DFT results

* WMoS4, sheet, +0.75% biaxial strain in its plane: DFT (PBE) mean distance to the nearest neighbour 2.419 Å, height between the outermost atoms 3.118 Å, shortest distance from W to its first shell of neighbours 2.415 Å, longest distance from W to its first shell of neighbours 2.423 Å
* FeS [P4/nmm], +1.6% biaxial strain in (001), no Poisson relaxation: PBE+D3(BJ) mean distance to the nearest neighbour 2.177 Å, shortest distance from S to its first shell of neighbours 2.177 Å, longest distance from S to its first shell of neighbours 2.177 Å
* Hf$_{2}$Sn$_{3}$O$_{10}$ [Cmmm], keeping the Ti$_{2}$Sn$_{3}$O$_{10}$ lattice: DFT (PBE) mean distance to the nearest neighbour 2.039 Å, mean distance from the Hf site to its 6 nearest neighbours 2.054 Å
* In$_{2}$AlBZrO$_{6}$ [R3m], keeping the Ag$_{2}$AlBZrO$_{6}$ lattice: DFT (PBE) mean distance to the nearest neighbour 1.806 Å, mean distance from the In site to its first shell of neighbours 3.094 Å